Simulation summary

(100) MgHfRhIr surface (F4̄3m), top layer half a plane of RhIr, then MgHf; DFT (r2SCAN); work function: 3.93 eV
(010) ordered NiGe₀.₅Si₀.₅ surface (Pmn2₁), top layer Ge, then 2 Ni; DFT (r2SCAN); work function: 4.81 eV
(0001) NdAuSn surface (P6₃mc), top layer half a plane of Nd, then Sn; DFT (r2SCAN); work function: 2.57 eV
(100) BaPtAs surface (P2₁3), top layer Pt, then Ba; r²SCAN+rVV10; work function: 2.92 eV